Simulation summary

- Sc3SiSe2 in C2/c, (010) surface, 5.7 Å film: DFT (LDA) computed energy band gap 0.00 eV
- La2Pt3NiIn2(11-20) surface in P3m1, no. 156, 6.9 Å slab: HISS (remark: doubtful: it includes the strain energy of another functional's geometry) surface energy σ 1.21 J/m^2